Mg2BiN(10-14) slab (R-3m, No. 166); r2SCAN meta-GGA; surface energy 0.69 J m⁻²
Y2Cu2Zn(001) slab (Immm, No. 71); r2SCAN meta-GGA; surface energy 1.25 J m⁻²
Hg2CdSe2S(110) slab (Cmc21, No. 36); r2SCAN+rVV10; surface energy 0.33 J m⁻²
YMgFe4(111) slab (F-43m, No. 216); r2SCAN meta-GGA; surface energy 1.64 J m⁻²